Calculated properties

[DFT (PBEsol)] tetragonal Ca2Pb3Sn3 (P-4m2), (001) in-plane biaxial strain of +0.75%: εzz (z normal to the (001) plane) = -0.859 %
[DFT (PBEsol)] tetragonal Hf2ZrNbO8 (P-4m2), (001) in-plane biaxial strain of +2.4%: εzz (z normal to the (001) plane) = -0.956 %
[DFT (PBEsol)] tetragonal CaSn3Se2S2 (P4/mmm), (001) in-plane biaxial strain of +1%: εzz (z normal to the (001) plane) = -0.239 %
[r2SCAN meta-GGA] tetragonal TiGeO4 (P-42_1m), (001) in-plane biaxial strain of -2.25%: εzz (z normal to the (001) plane) = 1.684 %
[DFT (PBE)] tetragonal PbZrO3 (P4mm), (001) in-plane biaxial strain of -1.5%: εzz (z normal to the (001) plane) = 2.404 %
[DFT (PBEsol)] anatase TiO2 (I41/amd), -3% biaxial strain in the (001) plane: εzz (z normal to the (001) plane) = 5.104 %
[DFT (PBE)] tetragonal ordered Hf0.4Zr0.6O2 (I4/mmm), (001) in-plane biaxial strain of -1.5%: εzz (z normal to the (001) plane) = 0.560 %
[DFT (PBEsol)] tetragonal ordered Rb0.5K0.5MgF3 (P4/mmm), (001) in-plane biaxial strain of -0.8%: εzz (z normal to the (001) plane) = 0.526 %
[DFT (PBEsol)] MoAs (I41md), -0.5% biaxial strain in the (001) plane: εzz (z normal to the (001) plane) = 0.570 %
[r2SCAN meta-GGA] tetragonal Ti5Se4 (I4/m), (001) in-plane biaxial strain of +0.75%: εzz (z normal to the (001) plane) = -0.439 %
[DFT (PBEsol)] SmCo2Ge2 (I4/mmm), -2.4% biaxial strain in the (001) plane: εzz (z normal to the (001) plane) = 2.677 %
[DFT (PBE)] Ba2PbSnO6 (P4/mmm), +3% biaxial strain in the (001) plane: εzz (z normal to the (001) plane) = -1.423 %
[DFT (PBEsol)] tetragonal Cd3F2Br4 (I4/mmm), (001) in-plane biaxial strain of +0.8%: εzz (z normal to the (001) plane) = -0.195 %
[DFT (PBE)] tetragonal CaAgCoAs2 (I-4m2), (001) in-plane biaxial strain of -0.5%: εzz (z normal to the (001) plane) = 0.850 %
[DFT (PBE)] tetragonal Zn3S2Te (I-4m2), (001) in-plane biaxial strain of -3%: εzz (z normal to the (001) plane) = 3.376 %
[DFT (PBEsol)] tetragonal PbCdGeS4 (I-4), (001) in-plane biaxial strain of -1.2%: εzz (z normal to the (001) plane) = 2.630 %
[DFT (PBEsol)] Mo9PtNiCu (P4mm), +0.8% biaxial strain in the (001) plane: εzz (z normal to the (001) plane) = -1.211 %
[r2SCAN meta-GGA] defect chalcopyrite ZnIn2Se4, (001) in-plane biaxial strain of +2.25%: εzz (z normal to the (001) plane) = -2.359 %
[DFT (PBEsol)] tetragonal Mo2N, (001) in-plane biaxial strain of +2.4%: εzz (z normal to the (001) plane) = -2.450 %
[r2SCAN meta-GGA] tetragonal Mo5B2Si (I4/mcm), (001) in-plane biaxial strain of +2.4%: εzz (z normal to the (001) plane) = -2.198 %
[DFT (PBEsol)] tetragonal ordered InAs0.5P0.5 (P-4m2), (001) in-plane biaxial strain of +1.2%: εzz (z normal to the (001) plane) = -1.330 %
[DFT (PBE)] tetragonal LaFe2P2 (I4/mmm), (001) in-plane biaxial strain of -0.8%: εzz (z normal to the (001) plane) = 1.122 %
[DFT (PBE)] ZrTaCoSi2 (I-4m2), -2% biaxial strain in the (001) plane: εzz (z normal to the (001) plane) = 1.773 %
[DFT (PBEsol)] tetragonal ordered CsCl0.5Br0.5 (P4/mmm), (001) in-plane biaxial strain of +3.6%: εzz (z normal to the (001) plane) = -1.484 %